Relaxed structures from a DFT study of these cases:
- a 2-atom Sb cluster on hydroxylated monoclinic HfO2(-111), with 2.3 terminal OH and 2.3 bridging OH per nm²
- a single Sb adatom on hydroxylated monoclinic HfO2(-111), with 2.3 terminal OH and 2.3 bridging OH per nm²
- a 3-atom Sb cluster on hydroxylated monoclinic HfO2(-111), with 2.3 terminal OH and 2.3 bridging OH per nm²
- a 4-atom Sb cluster on hydroxylated monoclinic HfO2(-111), with 2.3 terminal OH and 2.3 bridging OH per nm²
- a 5-atom Sb cluster on hydroxylated monoclinic HfO2(-111), with 2.3 terminal OH and 2.3 bridging OH per nm²
- a 6-atom Sb cluster on hydroxylated monoclinic HfO2(-111), with 2.3 terminal OH and 2.3 bridging OH per nm²

They can include metastable forms and reference structures, such as a clean host or a free molecule. Learned potentials proposed many of the starting structures, and made any amorphous part.

A slab (H12Hf36O78Sb, net moment 1 μB), relaxed in r2SCAN+rVV10 with the first 45 atoms held:
127
Lattice="11.8704 0 0 -4.9449 11.0328 0 0 0 29.8" pbc="T T F"
H 5.752 0.768 2.002
H 0.146 4.445 2.002
H 6.412 8.123 2.002
O 6.536 0.736 2.554
O 0.931 4.414 2.554
O 7.197 8.091 2.554
H 7.313 2.318 2.788
H 1.708 5.995 2.788
H -3.897 9.673 2.788
O 7.826 3.063 3.194
O 2.221 6.74 3.194
O -3.384 10.418 3.194
O 10.59 0.437 3.717
O 4.985 4.115 3.717
O -0.62 7.792 3.717
O 4.18 0.523 3.891
O -1.425 4.201 3.891
O 4.84 7.878 3.891
O 1.743 1.993 4.308
Hf 9.5 2.306 4.263
O 8.008 5.67 4.308
Hf 3.895 5.984 4.263
O 2.403 9.348 4.308
Hf -1.71 9.662 4.263
Hf 6.26 0.164 4.484
O 8.253 0.694 4.527
Hf 3.756 2.563 4.467
Hf 0.655 3.842 4.484
O 2.648 4.372 4.527
Hf -1.849 6.241 4.467
Hf 6.92 7.519 4.484
O -2.957 8.05 4.527
Hf 4.416 9.918 4.467
Hf 0.508 0.409 4.787
Hf 6.773 4.087 4.787
Hf 1.168 7.764 4.787
O 5.818 2.115 5.187
O 0.212 5.793 5.187
O 6.478 9.47 5.187
O -0.556 2.245 5.378
O 5.71 5.923 5.378
O 0.105 9.6 5.378
O 8.502 3.201 5.728
O 2.897 6.879 5.728
O -2.708 10.556 5.728
O 3.69 2.747 6.436
O -1.909 6.444 6.434
O 4.366 10.122 6.436
O 6.609 0.147 6.787
O 1 3.823 6.781
O 7.276 7.514 6.795
O 0.202 0.295 6.936
O 6.467 3.97 6.939
O 0.862 7.65 6.942
Hf 5.489 1.976 7.298
Hf -0.118 5.655 7.294
Hf 6.154 9.341 7.302
Hf -0.281 2.275 7.537
Hf 5.996 5.955 7.544
O -1.388 4.086 7.628
O 4.89 7.767 7.625
Hf 0.394 9.627 7.57
O 4.231 0.409 7.65
O 9.614 1.679 7.669
O 4.021 5.356 7.659
Hf 2.909 7.168 7.748
O -1.586 9.043 7.683
Hf 8.504 3.486 7.755
Hf -2.688 10.854 7.756
Hf 8.353 0.108 7.987
Hf 2.753 3.796 7.973
Hf -2.85 7.474 7.992
O 1.749 1.795 8.349
O 8.033 5.469 8.344
O 2.451 9.15 8.333
O 7.217 1.939 8.519
O 1.629 5.625 8.495
O -3.958 9.331 8.524
O 4.554 3.022 8.841
O -1.064 6.68 8.835
O 5.204 10.365 8.847
O -0.31 2.505 9.581
O 5.974 6.187 9.578
O 0.394 9.811 9.604
O 8.771 3.513 9.923
O 3.199 7.186 9.913
O -2.383 10.96 9.997
O 2.419 3.649 10.059
O -3.208 7.314 10.081
O 3.067 10.998 10.088
Hf 1.404 1.705 10.495
Hf 7.728 5.36 10.501
Hf 2.133 9.004 10.498
O -0.021 5.03 10.704
O 6.266 8.742 10.722
O 5.506 1.395 10.803
Hf 7.549 1.903 10.816
Hf 4.5 3.27 10.803
Hf 1.967 5.591 10.802
Hf -1.118 6.86 10.798
Hf -3.612 9.289 10.819
Hf 5.142 10.559 10.811
O 0.221 0.094 10.998
Hf -1.3 3.463 11.042
O 6.492 3.767 11.005
Hf 5.007 7.154 11.035
O 0.899 7.407 11.011
Hf -0.596 10.756 11.124
O -1.55 8.846 11.326
O 9.629 1.561 11.4
O 4.045 5.253 11.408
O -2.353 5.32 11.577
O 3.94 8.999 11.569
O 3.148 1.886 11.733
O 0.364 2.705 12.104
O 6.673 6.381 12.096
O 1.156 9.997 12.082
H 0.889 3.449 12.507
H 7.194 7.118 12.509
H 1.624 10.733 12.544
O 7.29 1.34 12.745
O 1.672 4.972 12.715
O 7.959 8.684 12.731
H 8.08 1.327 13.292
H 2.435 4.924 13.297
H -3.138 8.707 13.302
Sb 3.258 0.953 13.625

A slab (H12Hf36O78Sb, net moment 1 μB), relaxed in r2SCAN+rVV10 with the first 45 atoms held:
127
Lattice="11.8704 0 0 -4.9449 11.0328 0 0 0 29.8" pbc="T T F"
H 5.752 0.768 2.002
H 0.146 4.445 2.002
H 6.412 8.123 2.002
O 6.536 0.736 2.554
O 0.931 4.414 2.554
O 7.197 8.091 2.554
H 7.313 2.318 2.788
H 1.708 5.995 2.788
H -3.897 9.673 2.788
O 7.826 3.063 3.194
O 2.221 6.74 3.194
O -3.384 10.418 3.194
O 10.59 0.437 3.717
O 4.985 4.115 3.717
O -0.62 7.792 3.717
O 4.18 0.523 3.891
O -1.425 4.201 3.891
O 4.84 7.878 3.891
O 1.743 1.993 4.308
Hf 9.5 2.306 4.263
O 8.008 5.67 4.308
Hf 3.895 5.984 4.263
O 2.403 9.348 4.308
Hf -1.71 9.662 4.263
Hf 6.26 0.164 4.484
O 8.253 0.694 4.527
Hf 3.756 2.563 4.467
Hf 0.655 3.842 4.484
O 2.648 4.372 4.527
Hf -1.849 6.241 4.467
Hf 6.92 7.519 4.484
O -2.957 8.05 4.527
Hf 4.416 9.918 4.467
Hf 0.508 0.409 4.787
Hf 6.773 4.087 4.787
Hf 1.168 7.764 4.787
O 5.818 2.115 5.187
O 0.212 5.793 5.187
O 6.478 9.47 5.187
O -0.556 2.245 5.378
O 5.71 5.923 5.378
O 0.105 9.6 5.378
O 8.502 3.201 5.728
O 2.897 6.879 5.728
O -2.708 10.556 5.728
O 3.697 2.762 6.432
O -1.912 6.425 6.436
O 4.357 10.119 6.437
O 6.615 0.149 6.792
O 0.996 3.825 6.789
O 7.274 7.491 6.785
O 0.202 0.297 6.943
O 6.473 3.973 6.939
O 0.868 7.655 6.938
Hf 5.488 1.98 7.3
Hf -0.116 5.655 7.296
Hf 6.152 9.33 7.293
Hf 5.995 5.947 7.547
Hf 0.389 9.633 7.542
O 4.223 0.413 7.628
Hf -0.275 2.275 7.584
O 4.888 7.764 7.622
O 9.621 1.673 7.665
O -1.378 4.087 7.667
O 4.017 5.365 7.661
O -1.59 9.038 7.658
Hf -2.704 10.848 7.746
Hf 8.519 3.48 7.759
Hf 2.909 7.173 7.75
Hf 8.362 0.112 7.995
Hf 2.75 3.801 7.974
Hf -2.85 7.473 7.979
O 1.768 1.805 8.345
O 8.045 5.451 8.371
O 2.439 9.157 8.361
O 7.239 1.955 8.513
O 1.627 5.632 8.502
O -3.98 9.306 8.495
O 4.543 3.033 8.824
O -1.048 6.703 8.834
O 5.209 10.348 8.848
O -0.332 2.45 9.627
O 5.984 6.192 9.578
O 0.372 9.85 9.572
O 3.198 7.191 9.916
O -2.42 10.865 9.907
O 8.809 3.471 9.996
O 2.421 3.658 10.073
O -3.189 7.345 10.062
O 3.116 11.027 10.11
Hf 1.447 1.668 10.488
Hf 7.731 5.351 10.513
Hf 2.123 9.03 10.51
O 5.573 1.373 10.607
O 6.256 8.709 10.725
Hf 7.52 1.924 10.82
Hf 4.467 3.204 10.79
O -0.005 5.097 10.751
Hf 1.989 5.606 10.808
Hf -1.111 6.93 10.793
Hf -3.621 9.271 10.806
Hf 5.17 10.49 10.815
O 0.236 0.06 11.035
O 6.476 3.763 10.988
Hf 4.998 7.114 11.041
O 0.91 7.454 11.005
Hf -0.614 10.824 11.013
Hf -1.258 3.571 11.118
O 4.055 5.232 11.401
O -1.559 8.932 11.403
O -2.343 5.42 11.528
O 9.661 1.456 11.577
O 3.278 1.646 11.553
O 3.922 8.979 11.578
O 0.539 2.728 12.035
O 6.679 6.366 12.1
O 1.051 10.059 12.078
H 1.017 3.445 12.518
H 7.195 7.113 12.505
H 1.532 10.825 12.494
O 7.043 1.354 12.712
O 1.72 5.061 12.746
O 7.953 8.658 12.723
H 2.506 5.049 13.298
H -3.151 8.638 13.302
H 7.563 1.436 13.523
Sb 9.924 2.151 13.579

A slab (H12Hf36O78Sb, net moment 1 μB), relaxed in r2SCAN+rVV10 with the first 45 atoms held:
127
Lattice="11.8704 0 0 -4.9449 11.0328 0 0 0 29.8" pbc="T T F"
H 5.752 0.768 2.002
H 0.146 4.445 2.002
H 6.412 8.123 2.002
O 6.536 0.736 2.554
O 0.931 4.414 2.554
O 7.197 8.091 2.554
H 7.313 2.318 2.788
H 1.708 5.995 2.788
H -3.897 9.673 2.788
O 7.826 3.063 3.194
O 2.221 6.74 3.194
O -3.384 10.418 3.194
O 10.59 0.437 3.717
O 4.985 4.115 3.717
O -0.62 7.792 3.717
O 4.18 0.523 3.891
O -1.425 4.201 3.891
O 4.84 7.878 3.891
O 1.743 1.993 4.308
Hf 9.5 2.306 4.263
O 8.008 5.67 4.308
Hf 3.895 5.984 4.263
O 2.403 9.348 4.308
Hf -1.71 9.662 4.263
Hf 6.26 0.164 4.484
O 8.253 0.694 4.527
Hf 3.756 2.563 4.467
Hf 0.655 3.842 4.484
O 2.648 4.372 4.527
Hf -1.849 6.241 4.467
Hf 6.92 7.519 4.484
O -2.957 8.05 4.527
Hf 4.416 9.918 4.467
Hf 0.508 0.409 4.787
Hf 6.773 4.087 4.787
Hf 1.168 7.764 4.787
O 5.818 2.115 5.187
O 0.212 5.793 5.187
O 6.478 9.47 5.187
O -0.556 2.245 5.378
O 5.71 5.923 5.378
O 0.105 9.6 5.378
O 8.502 3.201 5.728
O 2.897 6.879 5.728
O -2.708 10.556 5.728
O 3.706 2.771 6.433
O -1.904 6.452 6.433
O 4.359 10.13 6.441
O 6.623 0.147 6.802
O 1.007 3.829 6.779
O 7.27 7.512 6.799
O 0.207 0.299 6.944
O 6.472 3.973 6.944
O 0.863 7.655 6.94
Hf 5.504 1.977 7.298
Hf -0.113 5.655 7.294
Hf 6.127 9.35 7.323
Hf -0.269 2.28 7.545
Hf 5.995 5.959 7.546
Hf 0.395 9.638 7.547
O 4.228 0.416 7.6
O -1.385 4.093 7.597
O 4.878 7.762 7.611
O 9.632 1.679 7.698
O 4.02 5.359 7.679
O -1.591 9.039 7.678
Hf -2.69 10.864 7.738
Hf 8.514 3.488 7.751
Hf 2.902 7.17 7.753
Hf 8.387 0.099 8.032
Hf 2.757 3.797 7.978
Hf -2.848 7.466 7.975
O 1.772 1.808 8.341
O 8.036 5.473 8.348
O 2.418 9.148 8.366
O 7.244 1.945 8.522
O 1.623 5.625 8.499
O -3.967 9.314 8.52
O 4.547 3 8.849
O -1.066 6.676 8.852
O 5.192 10.309 8.893
O -0.265 2.596 9.565
O 5.995 6.228 9.581
O 0.355 9.889 9.583
O 8.802 3.545 9.919
O 3.184 7.181 9.91
O -2.375 10.899 9.893
O 2.431 3.673 10.081
O -3.191 7.342 10.09
O 3.075 11.007 10.134
Hf 1.472 1.709 10.488
Hf 7.737 5.356 10.494
Hf 2.118 9.033 10.509
Hf -3.618 9.326 10.693
O 0.248 0.123 10.849
O 5.588 1.396 10.754
Hf 7.587 1.933 10.809
Hf 4.49 3.221 10.812
O -0.019 5.088 10.761
Hf 1.976 5.609 10.811
Hf -1.121 6.894 10.814
O 6.289 8.736 10.82
Hf -1.263 3.479 11.038
O 6.503 3.776 10.99
Hf 4.988 7.154 11.039
O 0.884 7.456 11.008
Hf 5.141 10.577 10.97
Hf -0.601 10.839 11.047
O 9.654 1.609 11.401
O 4.059 5.254 11.41
O -1.627 8.934 11.436
O 3.256 1.67 11.571
O -2.355 5.356 11.581
O 3.884 8.953 11.551
O 0.416 2.707 12.091
O 6.663 6.341 12.122
O 1.058 10.063 12.108
H 0.931 3.444 12.51
H 1.578 10.806 12.512
H 7.167 6.987 12.633
O 7.305 1.338 12.736
O 1.703 5.017 12.735
O -3.928 9.214 12.84
H 8.091 1.304 13.288
H 2.485 4.987 13.291
H -3.138 9.176 13.39
Sb 6.296 10.14 13.842

A slab (H12Hf36O78Sb, net moment 1 μB), relaxed in r2SCAN+rVV10 with the first 45 atoms held:
127
Lattice="11.8704 0 0 -4.9449 11.0328 0 0 0 29.8" pbc="T T F"
H 5.752 0.768 2.002
H 0.146 4.445 2.002
H 6.412 8.123 2.002
O 6.536 0.736 2.554
O 0.931 4.414 2.554
O 7.197 8.091 2.554
H 7.313 2.318 2.788
H 1.708 5.995 2.788
H -3.897 9.673 2.788
O 7.826 3.063 3.194
O 2.221 6.74 3.194
O -3.384 10.418 3.194
O 10.59 0.437 3.717
O 4.985 4.115 3.717
O -0.62 7.792 3.717
O 4.18 0.523 3.891
O -1.425 4.201 3.891
O 4.84 7.878 3.891
O 1.743 1.993 4.308
Hf 9.5 2.306 4.263
O 8.008 5.67 4.308
Hf 3.895 5.984 4.263
O 2.403 9.348 4.308
Hf -1.71 9.662 4.263
Hf 6.26 0.164 4.484
O 8.253 0.694 4.527
Hf 3.756 2.563 4.467
Hf 0.655 3.842 4.484
O 2.648 4.372 4.527
Hf -1.849 6.241 4.467
Hf 6.92 7.519 4.484
O -2.957 8.05 4.527
Hf 4.416 9.918 4.467
Hf 0.508 0.409 4.787
Hf 6.773 4.087 4.787
Hf 1.168 7.764 4.787
O 5.818 2.115 5.187
O 0.212 5.793 5.187
O 6.478 9.47 5.187
O -0.556 2.245 5.378
O 5.71 5.923 5.378
O 0.105 9.6 5.378
O 8.502 3.201 5.728
O 2.897 6.879 5.728
O -2.708 10.556 5.728
O 3.7 2.768 6.43
O -1.91 6.446 6.432
O 4.37 10.131 6.437
O 6.614 0.145 6.797
O 1.008 3.827 6.779
O 7.279 7.515 6.795
O 0.209 0.294 6.945
O 6.468 3.977 6.935
O 0.861 7.66 6.945
Hf 5.495 1.978 7.293
Hf -0.112 5.653 7.289
Hf 6.15 9.335 7.291
Hf -0.267 2.279 7.545
Hf 5.995 5.958 7.545
O 4.223 0.414 7.609
O -1.383 4.086 7.602
O 4.886 7.769 7.595
Hf 0.385 9.637 7.594
O 9.633 1.666 7.692
O 4.028 5.366 7.685
O -1.599 9.037 7.691
Hf -2.686 10.864 7.75
Hf 8.513 3.483 7.751
Hf 2.902 7.183 7.752
Hf 8.354 0.111 7.995
Hf 2.758 3.808 7.973
Hf -2.847 7.463 7.987
O 1.772 1.805 8.345
O 8.027 5.457 8.345
O 2.437 9.157 8.351
O 7.234 1.95 8.503
O 1.628 5.641 8.488
O -3.977 9.317 8.544
O 4.553 3.004 8.835
O -1.074 6.658 8.838
O 5.21 10.302 8.873
O -0.273 2.559 9.57
O 6.007 6.279 9.582
O 0.374 9.884 9.616
O 8.816 3.515 9.921
O 3.209 7.202 9.916
O -2.377 10.918 9.935
O 2.433 3.698 10.055
O -3.223 7.313 10.085
O 3.093 11.028 10.088
Hf 1.479 1.712 10.499
Hf 7.754 5.346 10.49
Hf 2.102 9.047 10.509
O 0.002 5.053 10.742
Hf -3.566 9.315 10.721
O 5.594 1.414 10.812
Hf 7.588 1.923 10.822
Hf 4.503 3.245 10.793
Hf 1.988 5.612 10.809
Hf -1.109 6.868 10.797
Hf 5.163 10.577 10.823
O 0.249 0.117 10.94
Hf -1.25 3.464 11.045
O 6.515 3.783 10.964
Hf 5 7.155 11.046
O 0.904 7.437 11.008
O 6.328 8.768 10.999
Hf -0.63 10.879 11.175
O -1.569 8.84 11.259
O 9.679 1.559 11.416
O 4.072 5.278 11.421
O 3.257 1.765 11.532
O -2.347 5.329 11.577
O 3.93 9.017 11.552
O 0.421 2.707 12.104
O 6.672 6.304 12.13
O 1.144 10.069 12.096
H 0.942 3.453 12.508
H 1.643 10.795 12.542
O 1.713 4.992 12.727
H 7.22 6.894 12.66
O 7.344 1.39 12.766
O -3.566 9.243 12.885
H 8.145 1.366 13.295
H 2.495 4.955 13.283
H 7.479 9.462 13.332
Sb -1.969 10.287 13.892

A slab (H12Hf36O78Sb, net moment 1 μB), relaxed in PBEsol with the first 45 atoms held:
127
Lattice="11.8704 0 0 -4.9449 11.0328 0 0 0 29.8" pbc="T T F"
H 5.752 0.768 2.002
H 0.146 4.445 2.002
H 6.412 8.123 2.002
O 6.536 0.736 2.554
O 0.931 4.414 2.554
O 7.197 8.091 2.554
H 7.313 2.318 2.788
H 1.708 5.995 2.788
H -3.897 9.673 2.788
O 7.826 3.063 3.194
O 2.221 6.74 3.194
O -3.384 10.418 3.194
O 10.59 0.437 3.717
O 4.985 4.115 3.717
O -0.62 7.792 3.717
O 4.18 0.523 3.891
O -1.425 4.201 3.891
O 4.84 7.878 3.891
O 1.743 1.993 4.308
Hf 9.5 2.306 4.263
O 8.008 5.67 4.308
Hf 3.895 5.984 4.263
O 2.403 9.348 4.308
Hf -1.71 9.662 4.263
Hf 6.26 0.164 4.484
O 8.253 0.694 4.527
Hf 3.756 2.563 4.467
Hf 0.655 3.842 4.484
O 2.648 4.372 4.527
Hf -1.849 6.241 4.467
Hf 6.92 7.519 4.484
O -2.957 8.05 4.527
Hf 4.416 9.918 4.467
Hf 0.508 0.409 4.787
Hf 6.773 4.087 4.787
Hf 1.168 7.764 4.787
O 5.818 2.115 5.187
O 0.212 5.793 5.187
O 6.478 9.47 5.187
O -0.556 2.245 5.378
O 5.71 5.923 5.378
O 0.105 9.6 5.378
O 8.502 3.201 5.728
O 2.897 6.879 5.728
O -2.708 10.556 5.728
O 3.707 2.774 6.432
O -1.903 6.457 6.432
O 4.359 10.133 6.44
O 6.625 0.151 6.802
O 1.009 3.833 6.779
O 7.271 7.515 6.8
O 0.211 0.301 6.941
O 6.475 3.975 6.941
O 0.866 7.657 6.937
Hf 5.503 1.974 7.291
Hf -0.114 5.651 7.286
Hf 6.126 9.346 7.316
Hf -0.265 2.285 7.543
Hf 6 5.963 7.545
Hf 0.399 9.643 7.545
O 4.224 0.417 7.588
O -1.389 4.094 7.587
O 4.874 7.762 7.602
O 9.634 1.683 7.702
O 4.023 5.363 7.685
O -1.587 9.043 7.685
Hf -2.694 10.866 7.739
Hf 8.51 3.489 7.752
Hf 2.898 7.172 7.754
Hf 8.391 0.104 8.033
Hf 2.76 3.804 7.98
Hf -2.845 7.473 7.979
O 1.766 1.811 8.343
O 8.032 5.475 8.35
O 2.413 9.15 8.367
O 7.243 1.946 8.524
O 1.621 5.625 8.501
O -3.967 9.316 8.519
O 4.549 2.997 8.842
O -1.065 6.672 8.847
O 5.197 10.309 8.886
O -0.268 2.608 9.563
O 5.994 6.237 9.58
O 0.355 9.906 9.578
O 8.803 3.544 9.92
O 3.183 7.185 9.91
O -2.377 10.903 9.893
O 2.437 3.68 10.074
O -3.186 7.345 10.087
O 3.083 11.012 10.126
Hf 1.469 1.715 10.492
Hf 7.736 5.356 10.493
Hf 2.113 9.039 10.511
Hf -3.611 9.333 10.685
O 5.592 1.409 10.764
Hf 7.593 1.937 10.799
Hf 4.489 3.221 10.803
O -0.016 5.099 10.773
Hf 1.982 5.615 10.8
Hf -1.123 6.894 10.807
O 6.291 8.742 10.814
O 0.25 0.128 10.866
Hf -1.255 3.481 11.044
O 6.505 3.779 10.999
Hf 4.992 7.158 11.041
O 0.884 7.46 11.014
Hf 5.141 10.575 10.962
Hf -0.594 10.844 11.05
O 9.653 1.612 11.413
O 4.058 5.26 11.416
O -1.627 8.94 11.439
O 3.886 8.96 11.542
O 3.26 1.678 11.561
O -2.353 5.361 11.572
O 0.43 2.731 12.08
O 6.673 6.353 12.113
O 1.069 10.085 12.095
H 0.961 3.512 12.473
H 1.606 10.869 12.476
H 7.179 7.045 12.587
O 7.307 1.261 12.712
O 1.707 4.944 12.71
O -3.938 9.139 12.821
H 8.122 1.19 13.236
H 2.518 4.885 13.242
H -3.133 9.122 13.368
Sb 6.277 10.059 13.818

A slab (H12Hf36O78Sb, net moment 1 μB), relaxed in rev-vdW-DF2 with the first 45 atoms held:
127
Lattice="11.8704 0 0 -4.9449 11.0328 0 0 0 29.8" pbc="T T F"
H 5.752 0.768 2.002
H 0.146 4.445 2.002
H 6.412 8.123 2.002
O 6.536 0.736 2.554
O 0.931 4.414 2.554
O 7.197 8.091 2.554
H 7.313 2.318 2.788
H 1.708 5.995 2.788
H -3.897 9.673 2.788
O 7.826 3.063 3.194
O 2.221 6.74 3.194
O -3.384 10.418 3.194
O 10.59 0.437 3.717
O 4.985 4.115 3.717
O -0.62 7.792 3.717
O 4.18 0.523 3.891
O -1.425 4.201 3.891
O 4.84 7.878 3.891
O 1.743 1.993 4.308
Hf 9.5 2.306 4.263
O 8.008 5.67 4.308
Hf 3.895 5.984 4.263
O 2.403 9.348 4.308
Hf -1.71 9.662 4.263
Hf 6.26 0.164 4.484
O 8.253 0.694 4.527
Hf 3.756 2.563 4.467
Hf 0.655 3.842 4.484
O 2.648 4.372 4.527
Hf -1.849 6.241 4.467
Hf 6.92 7.519 4.484
O -2.957 8.05 4.527
Hf 4.416 9.918 4.467
Hf 0.508 0.409 4.787
Hf 6.773 4.087 4.787
Hf 1.168 7.764 4.787
O 5.818 2.115 5.187
O 0.212 5.793 5.187
O 6.478 9.47 5.187
O -0.556 2.245 5.378
O 5.71 5.923 5.378
O 0.105 9.6 5.378
O 8.502 3.201 5.728
O 2.897 6.879 5.728
O -2.708 10.556 5.728
O 3.701 2.769 6.448
O -1.91 6.45 6.448
O 4.352 10.129 6.456
O 6.63 0.147 6.818
O 1.013 3.829 6.794
O 7.275 7.513 6.815
O 0.207 0.296 6.96
O 6.471 3.97 6.96
O 0.862 7.652 6.956
Hf 5.504 1.975 7.313
Hf -0.113 5.653 7.308
Hf 6.125 9.348 7.339
O 4.223 0.415 7.624
Hf -0.266 2.281 7.57
O -1.39 4.091 7.62
Hf 5.999 5.96 7.572
O 4.873 7.76 7.632
Hf 0.399 9.638 7.572
O 9.633 1.673 7.715
O 4.021 5.354 7.695
O -1.589 9.034 7.692
Hf 8.507 3.48 7.77
Hf 2.895 7.162 7.773
Hf -2.696 10.856 7.757
Hf 2.757 3.793 8.013
Hf -2.848 7.462 8.009
Hf 8.387 0.094 8.068
O 1.77 1.804 8.375
O 8.036 5.47 8.381
O 2.418 9.144 8.399
O 1.616 5.617 8.537
O 7.237 1.939 8.56
O -3.973 9.307 8.557
O 4.552 2.993 8.887
O -1.06 6.67 8.889
O 5.198 10.301 8.934
O -0.277 2.585 9.606
O 5.986 6.221 9.623
O 0.345 9.882 9.624
O 3.189 7.173 9.949
O -2.37 10.893 9.93
O 8.806 3.535 9.957
O 2.431 3.667 10.129
O -3.191 7.332 10.138
O 3.074 10.999 10.184
Hf 1.471 1.699 10.537
Hf 7.736 5.345 10.541
Hf 2.115 9.023 10.556
O 5.59 1.385 10.806
O -0.016 5.078 10.813
Hf -3.615 9.321 10.75
O 0.244 0.118 10.917
Hf 7.59 1.927 10.871
Hf 4.487 3.208 10.862
Hf 1.98 5.603 10.874
Hf -1.123 6.882 10.864
O 6.292 8.726 10.882
Hf 5.136 10.563 11.026
Hf -1.263 3.467 11.101
O 6.502 3.77 11.059
Hf 4.988 7.141 11.104
O 0.882 7.45 11.078
Hf -0.602 10.826 11.112
O 9.652 1.599 11.476
O 4.059 5.243 11.484
O -1.63 8.923 11.508
O 3.253 1.658 11.641
O 3.876 8.939 11.623
O -2.359 5.345 11.65
O 0.42 2.695 12.157
O 6.668 6.324 12.189
O 1.063 10.052 12.174
H 0.941 3.446 12.579
H 1.588 10.808 12.582
H 7.176 6.978 12.706
O 7.293 1.323 12.808
O 1.697 4.997 12.807
O -3.924 9.184 12.909
H 8.084 1.289 13.37
H 2.484 4.968 13.374
H -3.13 9.153 13.47
Sb 6.285 10.128 13.914

A slab (H12Hf36O78Sb2), relaxed in r2SCAN+rVV10 with the first 45 atoms held:
128
Lattice="11.8704 0 0 -4.9449 11.0328 0 0 0 29.8" pbc="T T F"
H 5.752 0.768 2.002
H 0.146 4.445 2.002
H 6.412 8.123 2.002
O 6.536 0.736 2.554
O 0.931 4.414 2.554
O 7.197 8.091 2.554
H 7.313 2.318 2.788
H 1.708 5.995 2.788
H -3.897 9.673 2.788
O 7.826 3.063 3.194
O 2.221 6.74 3.194
O -3.384 10.418 3.194
O 10.59 0.437 3.717
O 4.985 4.115 3.717
O -0.62 7.792 3.717
O 4.18 0.523 3.891
O -1.425 4.201 3.891
O 4.84 7.878 3.891
O 1.743 1.993 4.308
Hf 9.5 2.306 4.263
O 8.008 5.67 4.308
Hf 3.895 5.984 4.263
O 2.403 9.348 4.308
Hf -1.71 9.662 4.263
Hf 6.26 0.164 4.484
O 8.253 0.694 4.527
Hf 3.756 2.563 4.467
Hf 0.655 3.842 4.484
O 2.648 4.372 4.527
Hf -1.849 6.241 4.467
Hf 6.92 7.519 4.484
O -2.957 8.05 4.527
Hf 4.416 9.918 4.467
Hf 0.508 0.409 4.787
Hf 6.773 4.087 4.787
Hf 1.168 7.764 4.787
O 5.818 2.115 5.187
O 0.212 5.793 5.187
O 6.478 9.47 5.187
O -0.556 2.245 5.378
O 5.71 5.923 5.378
O 0.105 9.6 5.378
O 8.502 3.201 5.728
O 2.897 6.879 5.728
O -2.708 10.556 5.728
O 3.695 2.764 6.44
O -1.903 6.447 6.432
O 4.364 10.127 6.431
O 6.607 0.155 6.799
O 1.013 3.824 6.793
O 7.276 7.508 6.785
O 0.202 0.299 6.936
O 6.471 3.975 6.942
O 0.865 7.653 6.945
Hf 5.473 1.988 7.316
Hf -0.106 5.654 7.295
Hf 6.155 9.333 7.295
Hf -0.273 2.279 7.535
Hf 5.997 5.957 7.542
O 4.223 0.409 7.63
O -1.381 4.092 7.605
O 4.883 7.77 7.599
Hf 0.393 9.634 7.571
O 9.617 1.681 7.668
Hf 8.515 3.502 7.741
O 4.026 5.355 7.681
Hf 2.909 7.168 7.747
O -1.583 9.039 7.682
Hf -2.695 10.849 7.756
Hf 8.361 0.111 7.974
Hf 2.772 3.788 8.01
Hf -2.847 7.477 7.979
O 8.039 5.477 8.34
O 2.443 9.15 8.336
O 1.747 1.792 8.355
O 7.236 1.954 8.519
O 1.637 5.623 8.51
O -3.97 9.315 8.504
O -1.059 6.676 8.842
O 5.204 10.357 8.847
O 4.541 2.984 8.883
O -0.323 2.518 9.577
O 5.996 6.254 9.563
O 0.395 9.864 9.607
O 8.817 3.526 9.901
O 3.205 7.205 9.911
O -2.402 10.898 9.948
O 2.419 3.648 10.104
O -3.187 7.338 10.073
O 3.076 11.015 10.081
Hf 1.411 1.68 10.48
Hf 7.741 5.381 10.485
Hf 2.137 9.014 10.486
Hf 7.577 1.944 10.718
O -0.018 5.051 10.734
O 6.26 8.758 10.741
O 5.58 1.391 10.797
Hf 1.979 5.598 10.804
Hf -1.112 6.886 10.803
Hf -3.611 9.284 10.808
Hf 5.144 10.564 10.809
Hf 4.497 3.261 10.908
O 6.509 3.794 10.868
O 0.22 0.098 11.001
Hf -1.276 3.478 11.049
Hf 5.012 7.162 11.032
O 0.906 7.424 10.992
Hf -0.602 10.813 11.116
O 9.587 1.567 11.432
O 4.056 5.276 11.39
O -1.546 8.888 11.37
O 3.169 1.678 11.608
O -2.349 5.337 11.569
O 3.929 9.02 11.57
O 0.387 2.702 12.096
O 6.687 6.384 12.086
O 1.135 9.976 12.085
H 0.914 3.449 12.495
H 7.204 7.12 12.506
O 1.702 4.965 12.718
O -3.9 8.701 12.729
H 1.571 10.579 12.699
O 7.27 1.717 12.825
H 8.08 1.689 13.347
H 2.478 4.885 13.28
H -3.125 8.711 13.297
Sb 3.551 1.127 13.769
Sb 5.632 2.761 13.943
